Simulation summary

MoSeTe in P-6m2 (+2% biaxial strain in the (0001) plane) was studied in rev-vdW-DF2, where its lattice constant a equals 3.486 Å, its lattice constant c equals 26.78 Å, its density equals 7.130 g/cm³, its mean distance to the nearest neighbour equals 2.639 Å, its shortest distance from Te to its first shell of neighbours equals 2.722 Å and its longest distance from Te to its first shell of neighbours equals 2.731 Å.
BiNiSe$_{3}$ in C2/m, no. 12 (at 4.5 GPa) was studied in rVV10 (remark: doubtful), where its lattice constant a equals 6.856 Å.